DFT results

Calculations on the (100) face of pyrochlore yttrium ruthenate (half a layer of Y$_{2}$Ru$_{2}$ termination above O) with r2SCAN meta-GGA yield a local magnetic moment of the topmost Ru atoms of 0.28 μ_B.
Calculations on the (100) surface of Mn2Fe21B6 in Fm-3m (ending in half a plane of Mn over B) with r2SCAN meta-GGA yield a local magnetic moment of the topmost Mn atoms of 4.06 μ_B and a local magnetic moment of the topmost Fe atoms of 2.92 μ_B.
Calculations on the (11$\bar{1}$) face of Ni$_{3}$Mo$_{2}$O$_{11}$Te in C2/m (O termination above NiO, O and NiO$_{2}$) with r2SCAN+U yield a local magnetic moment of the topmost Ni atoms of 1.65 μ_B.
With r2SCAN meta-GGA, we obtain for the (11-1) surface of BiRuO4 in C2/c (ending in O over half a plane of Bi and O) a local magnetic moment of the topmost Ru atoms of 1.23 μ_B.
With r2SCAN+U, we obtain for the (111) face of double perovskite Sc$_{2}$MnNiO$_{6}$ (3 O termination above 2 O) a local magnetic moment of the topmost Mn atoms of 2.54 μ_B and a local magnetic moment of the topmost Ni atoms of 1.62 μ_B.
Calculations on the (110) face of MoTl$_{2}$KF$_{6}$ in Fm$\bar{3}$m (2 F termination above KTl$_{2}$MoF$_{2}$) with r2SCAN+U yield a local magnetic moment of the topmost Mo atoms of 1.74 μ_B.
Calculations on the (10$\bar{2}$) face of Fe$_{2}$Na$_{4}$O$_{5}$ in P2$_{1}$/c (O termination above Na$_{2}$FeO) with r2SCAN+U yield a local magnetic moment of the topmost Fe atoms of 3.47 μ_B.
With r2SCAN+U, we obtain for the (010) face of VBaAs$_{2}$O$_{8}$ in P2$_{1}$/c (O termination above O, As and O) a local magnetic moment of the topmost V atoms of 0.68 μ_B.
With r2SCAN+rVV10, we obtain for the (20$\bar{1}$) face of Ti$_{3}$Te$_{4}$ in C2/m (Te termination above Te and Ti) a local magnetic moment of the topmost Ti atoms of 0.63 μ_B.
Calculations on the (10$\bar{1}$1) face of FeYSr$_{3}$O$_{6}$ in R$\bar{3}$c (half a layer of Fe termination above O) with r2SCAN+U yield a local magnetic moment of the topmost Fe atoms of 3.17 μ_B.
Calculations on the (001) face of CoCu$_{2}$Sr$_{2}$O$_{2}$S$_{2}$ in I4/mmm (half a layer of Cu termination above S) with r2SCAN meta-GGA yield a local magnetic moment of the topmost Co atoms of 2.36 μ_B.
With r2SCAN meta-GGA, we obtain for the (101) face of Ti$_{2}$OF$_{5}$ in I4/mmm (half a layer of F termination above Ti) a local magnetic moment of the topmost Ti atoms of 0.06 μ_B.
With r2SCAN meta-GGA, we obtain for the (100) face of pyrite-type palladium(II) fluoride (F termination above Pd) a local magnetic moment of the topmost Pd atoms of 0.01 μ_B.
Calculations on a (103) slab of tetragonal ErFe2Ge2 in No. 139 (Fe termination above Ge) with r2SCAN meta-GGA (remark: 4f moments left out) yield a local magnetic moment of the topmost Fe atoms of 2.70 μ_B.
Calculations on the (111) surface of FeAl2 in Fddd (ending in Al over Al and Fe) with r2SCAN meta-GGA yield a local magnetic moment of the topmost Fe atoms of 2.28 μ_B.
With r2SCAN+U, we obtain for the (01-12) surface of Ba6Ni5O15 in R32 (ending in O over Ni) a local magnetic moment of the topmost Ni atoms of 0.91 μ_B.